Task: estimate the B3LYP-D4/C-PCM with 12 explicit outer waters result for [RuI(H₂O)₅]2+ (solvent: water) (octahedral, doublet).
Answer: mean bond length from Ru to I 2.695 Å, mean bond length from Ru to water 2.074 Å, number of hydrogen bonds donated to the outer waters 10 and number of hydrogen bonds accepted from the outer waters 1